Calculated properties

1. cubic RuMoV₂ in Fm-3m: HSE06 (remark: doubtful) mean magnitude of the group velocity on the Fermi surface 3.608 10⁵ m/s